First-principles data

Task: estimate the PBEsol result for cobalt digermanide (P42/mnm) (+3% biaxial strain in the (001) plane).
Answer: mean atomic volume 17 A^3/atom